With rev-vdW-DF2, we obtain for the bond scission of adsorbed CNH that gives CN* and H* on tungsten (110) (remark: this method missed its lab check) an energy barrier for the surface reaction from the adsorbed initial state of 0.99 eV. With rev-vdW-DF2//r²SCAN+rVV10, we obtain for a full inhibitor layer of hexanethiol (bound by HexSH + OH* → C6H13S* + H2O) on amorphous HfO₂ with 6.7 OH/nm² (A = 1.19 nm², θ = 4.2 molecules nm⁻²) (remark: r2SCAN+rVV10 missed its lab check on layers' densities and losses; one patch of a glass that a learned potential made; the full layer is unfavourable at 200 °C and 100 Pa) a total reaction energy of the layer divided by its number of molecules of -0.11 eV and a reaction energy of putting back the most weakly held molecule of 0.09 eV. Calculations on interstitial H in cubic Sc2O3 (Ia-3) (in the lowest form on its migration path) with PBEsol (remark: not checked against measurements) yield a lowest principal value of the defect elastic dipole, q = +1, Fermi energy at the valence-band maximum (expansion positive) of 0.6 eV, an intermediate principal double-force moment of the defect (elastic dipole, positive = expansive), charge +1, Fermi level at the top of the valence band of 2.6 eV and a highest principal component of the elastic dipole tensor, P_max (charge state +1, Fermi level at the valence band maximum, positive for expansion of the host) of 4.9 eV. Calculations on H_i defect in amorphous Ga-Zn oxide, cation ratio Ga:Zn = 5:1 (structure 6, 174 atoms per cell, E_F = E_C, μ = ½E(H₂)) with HSE06 (relaxed in HSE06) (remark: a learned potential made the glass; the activation energy is too high, to judge by measurements) yield an E_f + E_m (lowest formation energy, long-range migration barrier), q = +1 of 1.14 eV. With r²SCAN+rVV10, we obtain for the band of the bend of OH bonded to two Al and Hf (the lower in wavenumber of 2 such; 2 modes per cell) at the reacting site after the step O-HfCl3* + H2O → O-HfCl2(OH)* + HCl (earlier: HfCl4 binds at O-H and loses Cl as HCl) on hydroxylated α-Al₂O₃(0001) surface with 15.3 bridging OH groups per nm² (slab model with a cell area of 1.4 nm²) (remark: such values missed their lab check in r2SCAN+rVV10; the product may have lower forms; less sure, as it couples to atoms that were held) an intensity-weighted band center in the harmonic approximation of 861 cm^-1 and a harmonic frequency of the deuterated isotopologue (D replacing H) of 677 cm^-1. With scalar-relativistic PBE0, we obtain for an isolated pair of neutral Si and Ni atoms (lowest electronic state found, relative to the separate atoms) (remark: not checked against measurements) an interatomic potential at 0.5 Å of 766.5 eV, an interatomic potential at 0.6 Å of 442.0 eV, an interatomic potential at 0.7 Å of 261.5 eV, an interatomic potential at 0.8 Å of 150.2 eV, an interatomic potential at 0.9 Å of 86.65 eV and an interatomic potential at 1 Å of 51.22 eV. With LAK on r²SCAN geometries, we obtain for an In atom (neighbours O at 2.11, 2.17, 2.19, 2.26 and 2.35 Å; H at 1.83 Å; nearest metal In at 3.03 Å; 1.83 Å from the defect) at an O vacancy holding one H (charge +1; as H on metal; the missing O was bonded to 3 In; nearest metals In at 2.0 Å, In at 2.5 Å, Zn at 2.8 Å, In at 2.9 Å and In at 3.3 Å) in amorphous InGaZnO_x (In/Ga/Zn molar ratio 4/2/3) (remark: such values missed their lab check, which had only other elements; a learned potential made the glass) a ¹¹⁵In quadrupole coupling C_Q (eQV_zz/h) of 168 MHz and an EFG tensor asymmetry of 0.22. With RPBE//r²SCAN+rVV10, we obtain for the etch step *AlCl2 + *Cl → AlCl3(g) (the Al is an adatom, and takes Cl from the terrace) on RuAl(110) with 1.0 Cl per square nanometre adsorbed on its terrace (in-plane supercell area: 1.00 nm2) (remark: not checked against measurements; its electronic state is in doubt; r2SCAN+rVV10's magnetism here may be an artefact) an activation energy E_a of 0.26 eV, a reverse reaction barrier with the products still adsorbed of 0.18 eV and an overall barrier height with desorption, max(E_j − E_i) for state j after state i of 1.23 eV.